First-principles data

| Compound | Space group | Case | Functional | Remark | Result |
|---|---|---|---|---|---|
| D022 Al3Nb(112) / 7 atomic planes of Ta-terminated rock-salt TaN(111) / D022 Al3Nb(112) junction | - | listed from the bottom up, matched at 3:10:3 surface cells, strained by up to 1.4%, each crystal's close-packed rows turned from the last one's by 28° then 28°, the two leads aligned | DFT-r2SCAN | an idealized interface; a lower structure may exist | interlayer spacing (between the lower Al3Nb and the TaN) 2.44 Å; shortest Al-N distance (between the lower Al3Nb and the TaN) 3.52 Å; shortest Al-Ta distance (between the lower Al3Nb and the TaN) 2.62 Å; shortest Nb-Ta distance (between the lower Al3Nb and the TaN) 2.78 Å |
| B1-phase AlN with Zn occupying 4.17% and Si occupying 4.17% of cation sites | - | stress-free, one quasi-random Al44Zn2Si2N48 cell | DFT (LDA) | the same calculation in r2SCAN+rVV10 missed its lab check | energy relative to the wurtzite phase 254.8 meV per formula unit |
| Si(100)-(2×1), with one OH and one H on each dimer, and every OH on the same side of the row | - | C atom (in a molecule with no bond to the surface; bonded to 3 H and C; one of 2 alike) of intact adsorbed iPrOH, coverage 0.85 per nm² | r2SCAN ΔSCF on r2SCAN+rVV10 geometries | not checked against measurements | core-level C 1s binding-energy shift (relative to C bonded to 3 H and C in gaseous iPrOH) -1.36 eV; initial-state part of the C 1s shift (relative to C bonded to 3 H and C in gaseous iPrOH) -0.12 eV; final-state (screening) part of the C 1s shift (relative to C bonded to 3 H and C in gaseous iPrOH) -1.24 eV |
| SrAu5 | P6/mmm, No. 191 | r2SCAN structure | LAK | - | mean Fermi velocity 10.4 ×10⁵ m/s |
| zinc-blende Si0.5Ge0.5 | F-43m, No. 216 | P_Si-H_i, an ordered alloy, charge 0, C3v symmetry, atom: the defect's H, with 1 P as neighbours | DFT-r2SCAN | may depend on the cell's size and k-points | on-site force constant (stiffest axis, with all other atoms held) 11.4 eV/Å²; on-site force constant (middle axis, with all other atoms held) 2.95 eV/Å²; on-site force constant (softest axis, with all other atoms held) 2.91 eV/Å²; harmonic zero-point energy with H less that with D 64 meV |
| the aqueous cleavage of the Si-Si bond of SiF2-Si on an edge of a ten-atom cage cut from silicon and capped with H, as on a (100) face (a cluster model of silicon) by HF | - | 3 further explicit waters, etchant at 1 mol/L, associative path | ωB97M-V/SMD//B3LYP-D4 | this method missed its lab check; the change with temperature is unreliable; B3LYP-D4 and ωB97M-V disagree, so the saddle may be misplaced | Gibbs energy barrier at 80 °C (largest rise from the reactants or any minimum reached first) 67.9 kJ/mol; log10 of the Eyring rate per bond in s⁻¹ (80 °C, 1 mol/L of etchant) 2.8 |
| BaCu4As2 | R-3m, No. 166 | r2SCAN structure | r2SCAN + Boltzmann transport with a constant mean free path | this method missed its lab check | ordinary weak-field Hall coefficient at 295 K (negative if electron-like) (field along a) -11.2 ×10⁻¹⁰ m³/C; ordinary weak-field Hall coefficient at 295 K (negative if electron-like) (field along c) 7.77 ×10⁻¹⁰ m³/C; ordinary weak-field Hall coefficient at 295 K (negative if electron-like) (averaged over directions) -4.90 ×10⁻¹⁰ m³/C |
| baddeleyite-type hafnia | - | Al_Hf-Va_O, charge +2, spin 1/2, on the O site with 3 Hf at a mean 2.08 Å, about C1 symmetry, nucleus: O with 3 Hf at 2.02 to 2.21 Å, 2.56 Å from the atom with the most spin | DFT-HSE06 | - | isotropic ¹⁷O hyperfine coupling a -15.3 MHz; axial ¹⁷O hyperfine coupling b (A∥ = a + 2b) -9.41 MHz; quadrupole coupling eQVzz/h of ¹⁷O -1.21 MHz; field-gradient asymmetry η 0.89; net spin on the atom (in its Voronoi cell) 0.052 electrons; net s spin on the atom (in its PAW sphere) 0.002 electrons |
| H_O in an amorphous-SiO2 stack between Mo(110) electrodes carrying 1.8×10¹⁴ additional O per cm² | - | 9.2 Å from the electrode's outer plane at interface 1, in the amorphous SiO2, at a site bonded to 2 Si, 8.9×10¹³ per cm² | LAK | one site in one model; includes a wider rearrangement of the stack; not checked against measurements | formation energy at the electrode's Fermi level (against H2 molecules and O2 molecules) 6.24 eV |
| gas-phase reaction B(OiPr)3 + H2O → B(OH)(OiPr)2 + iPrOH | - | - | ωB97M-V//PBE0-D3(BJ) | not checked against measurements; the barrier from the reactants' complex may be much higher | activation enthalpy at 298 K (one step, from separated reactants) 89.1 kJ/mol; Gibbs energy of activation at 298 K and 1 bar (one step, from separated reactants) 135 kJ/mol; Gibbs energy of activation at 500 K and 1 bar (one step, from separated reactants) 166 kJ/mol; Gibbs energy of activation at 700 K and 1 bar (one step, from separated reactants) 197 kJ/mol |
| Al3Sc (scandium trialuminide) | Pm-3m, No. 221 | Cl bound to the Sc vacancy, Cl next to 12 Al | DFT-r2SCAN | not checked against measurements | binding energy of interstitial Cl to the vacancy (positive if they attract, without zero-point energy) 2.54 eV; binding energy of interstitial Cl to the vacancy (positive if they attract, with zero-point energy) 2.55 eV |
| the gas-phase reaction Cu(acac)(C2Me2) → Cu(acac) + butyne | - | C2Me2: 2-butyne, acac: acetylacetonato, butyne: 2-butyne | a collision-limit estimate on PBE0-D3(BJ) | not checked against measurements | log10 of an upper bound on the high-pressure rate constant in s⁻¹ (200 °C) 0.6; log10 of an upper bound on the high-pressure rate constant in s⁻¹ (300 °C) 3.8; log10 of an upper bound on the high-pressure rate constant in s⁻¹ (400 °C) 6.0 |
| SiC | P63mc | Sc on Si's site at the single Shockley stacking fault (4,2) on (0001), 6H polytype, Zhdanov numbers counted towards the Si face, charge -1 | HSE06 on r2SCAN geometries | not checked against measurements | segregation energy (on the site nearest the fault plane, negative if bound, from the side of the polar fault on which the guest's energy is lower) 0.159 eV; segregation energy (on the lowest site near the fault, negative if bound, from the side of the polar fault on which the guest's energy is lower) -0.066 eV |
| ZrO2:La (Pca2₁, 6.25% cation-site substitution, 1.56% of O sites vacant for charge balance) | - | (111) film at +2% biaxial strain, one quasi-random Zr30La2O63 cell | r2SCAN+rVV10 | - | effective coordination number of La 6.6; mean bond length of La 2.412 Å; effective coordination number of Zr 6.5; mean bond length of Zr 2.151 Å; effective coordination number of O 3.3; mean bond length of O 2.157 Å |
| rutile magnesium fluoride | P4_2/mnm, No. 136 | Al_i | r2SCAN with HSE06 band edges | a lower state may be missing; an unsure finite-size correction; such peaks were too low in GaN | emission peak if radiative (hole capture at charge +1) 4.20 eV |
| amorphous InGaZnO4 | - | O atom (bonded to 2 In and 1 Ga; 3.71 Å from the defect) at an O vacancy holding two H (charge +2; as one H on metal and a hydroxyl; the missing O was bonded to 2 In, 1 Ga and 1 Zn; nearest metals In at 2.0 Å, Zn at 2.1 Å, Ga at 2.3 Å, In at 2.8 Å and Zn at 3.2 Å) | DFT-r2SCAN | such values missed their lab check; a learned potential made the glass | quadrupole coupling C_Q of ¹⁷O 5.50 MHz; field-gradient asymmetry η 0.38 |
| corundum (aluminum oxide) | - | Va_Al, net spin 2 μB at charge +1 and 3 μB at charge 0, in a metastable form at charge 0 | HISS | this method missed its lab check | transition level above valence band (+1/0) 1.67 eV; transition level below conduction band (+1/0) 7.77 eV |
| OH⁻ attack on a Si(SiH3)2(OH)-GeH3 cluster representing SiGe with Si–Ge bond rupture in aqueous medium | - | 3 further explicit waters, etchant at 1 mol/L, direct path with no adduct | r2SCAN-D4/SMD//B3LYP-D4 | this method missed its lab check; ωB97M-V's barriers for Ge and SiGe are far above those from measured etch rates | Gibbs energy barrier at 25 °C (largest rise from the reactants or any minimum reached first) 60.4 kJ/mol; log10 of the Eyring rate per bond in s⁻¹ (25 °C, 1 mol/L of etchant) 2.2 |
| single gas-phase pair of neutral S and Se atoms | - | lowest electronic state found, relative to the separate atoms | scalar-relativistic ωB97M-V | not checked against measurements | interaction energy (1.1 Å apart) 62.35 eV; interaction energy (1.2 Å apart) 38.95 eV; interaction energy (1.3 Å apart) 23.02 eV; interaction energy (1.4 Å apart) 12.43 eV; interaction energy (1.5 Å apart) 5.565 eV; interaction energy (1.6 Å apart) 1.228 eV |
| TaHF3 → TaHF2 + F (gas phase) | - | - | r2SCAN-D4//ωB97X-D3(BJ) | not checked against measurements; a ground state's spin is unsure | bond dissociation energy at 0 K 6.10 eV |
| the gas-phase dissociative ionization e⁻ + GaH3(PH3) → GaH3⁺ (as loosely held pieces) + PH3 + 2 e⁻ | - | - | PBE0-D3(BJ)//ωB97X-D3(BJ) | not checked against measurements | thermochemical threshold energy at 0 K 10.63 eV |
| non-polar orthorhombic (Pbcn) HfO2 with uncompensated vacancies on 6.25% of the O sites | - | stress-free, Hf32O60 cell | r2SCAN+rVV10 | not checked against measurements | energy relative to the polar Pca21 phase 102.5 meV per formula unit |
| AlF3* ⟶ AlF2* + F* at the Al-terminated (110) facet of γ-phase TiAl | - | - | r2SCAN+rVV10//rev-vdW-DF2 | this method puts whole depositions too far uphill; the slab's lower magnetic state isn't used | reaction energy (each species adsorbed separately) 0.60 eV |
| gas-phase reaction Te(OEt)2 + NH3 → Te(NH2)(OEt) + EtOH | - | - | ωB97M(2)//PBE0-D3(BJ) | not checked against measurements; the barrier from the reactants' complex may be much higher | activation enthalpy at 298 K (one step, from separated reactants) 78.7 kJ/mol |